Simulation summary

* PbGaCl3 (R3c): optB86b-vdW E_f -1.11 eV atom⁻¹
* BaSrAu2Sb2 (P-6m2): r2SCAN+rVV10 E_f -1.00 eV atom⁻¹
* LiZn2 (P6_3/mmc): r2SCAN+rVV10 E_f -0.08 eV atom⁻¹
* PtAu2Al6 (P-3m1): DFT-r2SCAN E_f -0.65 eV atom⁻¹